First-principles data

Re incorporated on the Ga sublattice (Re_Ga) in monoclinic Ga₂O₃ (charge +4, on the Ga site with 4 O at 1.84 to 1.87 Å) was studied in DFT-r2SCAN (remark: such values missed their lab check), where its initial-state O 1s core-level shift (CLS) in binding energy vs. pristine bulk, mean over 2 atoms 3.4 Å from the defect centre equals 1.29 eV. The Ga–C complex (Ga_Zr–C_O) in monoclinic ZrO₂ (charge +3, on the O site with 3 Zr at 2.05 to 2.16 Å) was studied in DFT-r2SCAN (remark: such values missed their lab check), where its initial-state ΔEB(O 1s), defective minus perfect crystal, for a single atom 1.9 Å from the defect centre (lower signed value of 2 site types there) equals 2.69 eV, its O 1s BE shift vs. defect-free bulk in the initial-state approximation (single atom 1.9 Å from the defect centre, higher-valued of 2 environments at this distance) equals 2.79 eV, its O 1s binding energy shift relative to defect-free bulk in the initial-state approximation (single atom 2.1 Å from the defect centre) equals 0.88 eV, its O 1s binding energy shift relative to defect-free bulk in the initial-state approximation (single atom 2.4 Å from the defect centre) equals 0.60 eV, its O 1s binding energy shift relative to defect-free bulk in the initial-state approximation (single atom 2.8 Å from the defect centre) equals 0.60 eV and its O 1s binding energy shift relative to defect-free bulk in the initial-state approximation (single atom 2.9 Å from the defect centre) equals 0.52 eV.